First-principles data

compound; space group; system; experimental value; method; remark; result
Mn(311) surface; Fm-3m, cubic; 13.6 Å slab; Mn (I-43m): work function 3.76 eV (photoelectric); DFT (LDA); doubtful; work function 4.72 eV
ordered Ge₀.₅SiSn₀.₅C(11-20) surface; P3m1, trigonal; 7.0 Å slab; -; DFT-PBE; doubtful: it includes the strain energy of another functional's geometry; surface energy 0.90 J/m²
Sn3S4Se2; Cm; -; -; PET-OMat-S+D3(BJ) (machine-learned potential); -; bulk modulus 36 GPa
indium gallium aluminum arsenide In₂Ga₃AlAs₆; Cm, monoclinic; -; -; optB88-vdW; -; formation energy -0.34 eV per atom
intermetallic PtZnGa₂Al₂(010) surface; R3m, rhombohedral; 6.3 Å slab; -; PW91; -; density of states within about 0.2 eV of the Fermi level 0.469 states/eV per atom
B3P2Sb; P3m1; -; -; rSCAN; -; "computed widest gap near the Fermi level 0.388 eV; computed gap between filled and empty levels 0.388 eV"
vanadium manganese silicide VMnSi₄; C2/m, monoclinic; (100)-oriented surface, 15.1 Å slab; -; DFT-PBEsol; doubtful; surface energy 2.35 J/m²
HgZnTe2; R3m; (11-20) surface, 4.4 Å film; -; hybrid DFT (HSE06); -; electron affinity 3.18 eV